[PBEsol+DMFT] FeMn2Si (space group I4/mmm), neutral missing silicon atom, 32-atom cell: largest lasting moment of a d shell in the paramagnet = 3.103 μB, largest instantaneous moment of a d shell = 3.366 μB